Calculated properties

Au2Al2SeS3 [P1] by mBEEF (remark: doubtful: it includes the strain energy of another functional's geometry) -> energy relative to the composition-weighted average of AuAlS2 and AuAlSe2 in their P2/c forms 9.031 meV atom⁻¹